First-principles data

We ran r2SCAN+rVV10 on B2O5Pb2 (#14) and found that its mass per unit volume is 6.95 g/cm^3, its decomposition energy (negative if stable) is 26 meV atom⁻¹ and its E_coh per atom is 5.70 eV/atom.